Computed values

Within ωB97M-V/C-PCM//B3LYP-D4, the reaction Si(OH)₃-OAl(OH)₂(H₂O) + HF + H₃O⁺ (aqueous Si–O cleavage, Al silicate cluster model) (3 extra explicit H2O, [preassociated etchant] = 1 M, associative mechanism) (remark: this method missed its lab check; includes the metal's uptake of water; the metal may hold too few waters; forms with a further bridge, which can be much lower, were left out) is found to have a Gibbs energy of the product complex relative to the separated reactants (25 °C) of -61.8 kJ/mol.
Within r2SCAN on HSE06 geometries, C on O's site next to Ta on Zr's site in monoclinic ZrO2 [P21/c] (charge 0, spin 1/2, on the O site with 4 Zr at a mean 2.21 Å, about C1 symmetry, nucleus: O with 3 Zr at 2.15 to 2.30 Å and 1 Ta at 2.28 Å, 2.63 Å from the atom with the most spin) (remark: this charge is never the stable one) is found to have a quadrupole coupling eQVzz/h of ¹⁷O of -1.57 MHz and a net spin on the atom (in its Voronoi cell) of 0.031 electrons.
Within r2SCAN ΔSCF on r2SCAN+rVV10 geometries, a C atom (bonded to 2 H, N and C; C-N 1.49 Å, C-C 1.52 Å; one of 2 alike) of intact adsorbed SiH2(NEt2)2 on (2×2)-O/Ru(0001) (0.25 ML, hcp hollow) (θ = 0.57 nm⁻²) (remark: not checked against measurements; partly dissociated, with a bond stretched by over 18%; at best metastable, as a reacted form is lower; a bond of the surface opens) is found to have a core-level C 1s binding-energy shift (relative to C bonded to 2 H, N and C in gaseous SiH2(NEt2)2, after adding the adsorbate-free surface's work function) of -0.14 eV, an initial-state part of the C 1s shift (relative to C bonded to 2 H, N and C in gaseous SiH2(NEt2)2, after adding the adsorbate-free surface's work function) of 1.78 eV and a final-state (screening) part of the C 1s shift (relative to C bonded to 2 H, N and C in gaseous SiH2(NEt2)2, after adding the adsorbate-free surface's work function) of -1.92 eV.
Within HISS, Rh on In's site in zinc-blende InP [F-43m] (net spin 0 μB at charge +2 and 1 μB at charge +1) (remark: such values missed their lab check) is found to have a vertical emission energy if radiative (electron capture at charge +2) of 1.36 eV and a vertical photoionization energy (hole release from charge +2) of 0.36 eV.